First-principles data

transition-state theory on rev-vdW-DF2//r²SCAN+rVV10 run on methylated amorphous SiO2 with 2.8 × 10¹⁴ Si-CH3/cm² and 1.4 × 10¹⁴ OH/cm² (SiOCH model), reaction Ru(C6H6)(chd) → Ru(C6H6)* + chd (with further changes of bonds; Ru(C6H6)(chd) = (benzene)(1,3-cyclohexadiene)ruthenium), surface cell area 1.45 nm², p = 10 Pa (remark: this method missed its lab check on sticking probabilities; a lower path may exist; one patch of a glass that a learned potential made; other bonds change too; the slab may have a lower form; with estimated vibrations) finished: log10 of the surface reaction rate constant relative to the adsorbed state, k in s⁻¹, T = 250 °C = -7.0